Simulation summary

With PBEsol, we obtain for Fe5Co3Pt2 (P4/mmm) a magnetic moment of 2.03 μB per atom.
With r²SCAN, we obtain for orthorhombic NbBiSe4 (No. 65) (remark: doubtful: it includes the strain energy of another functional's geometry) a formation energy of -0.43 eV per atom.
With PBEsol, we obtain for tetragonal titanium orthosilicate (No. 109) (pressurized to 4.5 GPa) a theoretical smallest direct gap of 1.523 eV.
Calculations on rhombohedral SnGeO4 (No. 166) with r²SCAN yield a formation energy of -1.50 eV per atom.
Calculations on monoclinic AlGaIn2O6 (No. 8) (biaxially strained by +1% in the (001) plane) with PBE yield an electron effective mass of 0.22 electron masses.
Calculations on orthorhombic NbScSr2O6 (No. 38) with PBEsol yield a static dielectric constant of 57.8.
Calculations on 2H-SiGe with optB88-vdW (remark: doubtful: it includes the strain energy of another functional's geometry) yield a formation energy of 0.07 eV per atom.
Calculations on tetragonal BiAlPd4Y4 (No. 83) (+3% strain applied along the [100] axis) with MACE-MPA-0 (machine-learned potential) yield a volume of 22.8 Å³ per atom.